At the DFT-HSE06 level, WO3 in P4/nmm (+2.25% shear strain between [100] and [001]) shows a nearest-neighbor distance averaged over all atoms of 1.816 Å, a minimum first-shell coordination distance d_min of W of 1.739 Å and a largest W–ligand distance in the first coordination shell of 1.893 Å.